Q: What does PBEsol give for the Ti_Ta defect (next to 1 B and 5 C) in Ta3Hf3BC5 in Cm (11.1% Ti)?
A: The lattice constant a is 13.96 Å, the lattice constant b is 3.202 Å, the lattice constant c is 6.424 Å, the mean distance from the doped site to its 6 nearest neighbours is 2.233 Å and the change in volume per atom is -0.347 %.

Q: What does PBE give for the W_Ta defect (site 2 of 2) in Ta4ZrC5 in R-3m (8.33% W)?
A: The lattice constant a is 3.191 Å, the lattice constant c is 39.11 Å, the mean distance from the doped site to its 6 nearest neighbours is 2.238 Å and the change in volume per atom is -0.417 %.

Q: What does PBEsol give for NiPtCoRu in P4mm?
A: The lattice constant a is 2.625 Å, the lattice constant c is 7.141 Å, the density is 13.97 g/cm³, the mean distance to the nearest neighbour is 2.547 Å and the shortest distance between two atoms is 2.510 Å.

Task: estimate the r2SCAN result for the Hf_Ti defect in cubic TiC (1 in 16).
Answer: lattice constant a 4.355 Å, mean distance from the doped site to its 6 nearest neighbours 2.223 Å and change in volume per atom 1.540 %